First-principles data

PBEsol run on RhPd3Ti4La2 [Amm2] (remark: doubtful: it relaxed to a cell whose proportions differ from the given one's by over 8%) finished: E_f = -0.5 eV per atom
HSE06 run on Cd4SSe3 [Pmn2_1], 6 GPa finished: unit cell dimension a = 8.338 Å, unit-cell edge length b = 7.218 Å, unit cell dimension c = 6.804 Å, density = 5.829 g/cm3, avg. NN distance r_NN = 2.513 Å, shortest Cd nearest-neighbour distance = 2.475 Å
r²SCAN run on PtRhY [Imma], in the LaRhPt lattice finished: near-Fermi-level density of states (DOS, window half-width ≈ 0.2 eV) = 0.850 states/eV per atom, intraband plasma frequency ω_p (isotropic average) = 4.071 eV, mean ρ_0 × λ over crystal directions = 12.08 10⁻¹⁶ Ω m²
r²SCAN run on Mg2AgInTe4 [I-42m] (remark: without LO-TO splitting) finished: ω_max(Γ) = 254 cm^-1